{"formula": "ScHfCu", "sg": "I4mm, no. 107", "case": "neutral Hf-on-Sc antisite (Hf_Sc), 27-atom host supercell", "xc": "r2SCAN", "mean outward shift of the defect site's first shell of neighbours [Å]": -0.036, "largest shift of a host atom [Å]": 0.117}
{"formula": "Ti4TaAl5", "sg": "P2/m, no. 10", "case": "neutral Al vacancy (V_Al) (site 1 of 3), 30-atom host supercell", "xc": "r2SCAN", "mean outward shift of the defect site's first shell of neighbours [Å]": 0.000, "largest shift of a host atom [Å]": 0.051}
{"formula": "AlPO4", "sg": "Cmcm", "case": "neutral Al vacancy, 48-atom cell", "xc": "r2SCAN", "mean outward shift of the defect site's first shell of neighbours [Å]": 0.208, "largest shift of a host atom [Å]": 0.298}
{"formula": "ordered Cd0.2Zn0.8Te", "sg": "I-4, no. 82", "case": "neutral Zn vacancy (V_Zn), 30-atom host supercell", "xc": "r2SCAN", "mean outward shift of the defect site's first shell of neighbours [Å]": -0.131, "largest shift of a host atom [Å]": 0.156}
{"formula": "La2YLu3O9", "sg": "P3m1, no. 156", "case": "neutral Y vacancy (V_Y), 60-atom host supercell", "xc": "r2SCAN", "mean outward shift of the defect site's first shell of neighbours [Å]": 0.051, "largest shift of a host atom [Å]": 0.288}
{"formula": "BaPbTi2O6", "sg": "Amm2, no. 38", "case": "neutral Pb-on-Ti antisite (Pb_Ti), 30-atom host supercell", "xc": "PBEsol", "mean outward shift of the defect site's first shell of neighbours [Å]": 0.143, "largest shift of a host atom [Å]": 0.204}
{"formula": "NbFePd14", "sg": "P4/mmm, no. 123", "case": "neutral Fe-on-Pd antisite (Fe_Pd) (site 4 of 5), 32-atom host supercell", "xc": "r2SCAN", "mean outward shift of the defect site's first shell of neighbours [Å]": -0.026, "largest shift of a host atom [Å]": 0.060}
{"formula": "Mo3Ge4Si2", "sg": "C2/m", "case": "neutral Ge vacancy (next to 3 Ge, 5 Mo and 2 Si), 27-atom cell", "xc": "r2SCAN", "mean outward shift of the defect site's first shell of neighbours [Å]": -0.032, "largest shift of a host atom [Å]": 0.217}
{"formula": "Mg2BiO4", "sg": "I4_1/amd, no. 141", "case": "neutral Mg vacancy (V_Mg), 28-atom host supercell", "xc": "r2SCAN", "mean outward shift of the defect site's first shell of neighbours [Å]": 0.217, "largest shift of a host atom [Å]": 0.318}
{"formula": "Pb2SeTe", "sg": "I41/amd", "case": "neutral Se vacancy, 32-atom cell", "xc": "r2SCAN", "mean outward shift of the defect site's first shell of neighbours [Å]": 0.012, "largest shift of a host atom [Å]": 0.133}
{"formula": "YScB4", "sg": "P6/mmm, no. 191", "case": "neutral Y-on-Sc antisite (Y_Sc), 24-atom host supercell", "xc": "r2SCAN", "mean outward shift of the defect site's first shell of neighbours [Å]": 0.044, "largest shift of a host atom [Å]": 0.045}
{"formula": "Sr2Pt4NiGe3", "sg": "P-4m2, no. 115", "case": "neutral Ni-on-Pt antisite (Ni_Pt) (site 3 of 3), 30-atom host supercell", "xc": "r2SCAN", "mean outward shift of the defect site's first shell of neighbours [Å]": -0.197, "largest shift of a host atom [Å]": 0.325}
{"formula": "HfPd6Zn5", "sg": "Cmmm", "case": "neutral Pd vacancy (next to 2 Hf, 4 Pd and 6 Zn), 36-atom cell", "xc": "r2SCAN", "mean outward shift of the defect site's first shell of neighbours [Å]": -0.041, "largest shift of a host atom [Å]": 0.135}
{"formula": "Rh4Cu5", "sg": "I4/mmm", "case": "neutral Cu vacancy (next to 4 Cu and 8 Rh), 27-atom cell", "xc": "r2SCAN", "mean outward shift of the defect site's first shell of neighbours [Å]": -0.021, "largest shift of a host atom [Å]": 0.025}
{"formula": "Pb7S3Se3Te", "sg": "Cm, no. 8", "case": "neutral Se vacancy (V_Se) (site 2 of 3), 42-atom host supercell", "xc": "HSE06", "mean outward shift of the defect site's first shell of neighbours [Å]": -0.120, "largest shift of a host atom [Å]": 0.368}
{"formula": "Ga3AlP2As2", "sg": "Fmm2", "case": "neutral Ga vacancy (site 1 of 2), 32-atom cell", "xc": "r2SCAN", "mean outward shift of the defect site's first shell of neighbours [Å]": -0.105, "largest shift of a host atom [Å]": 0.242}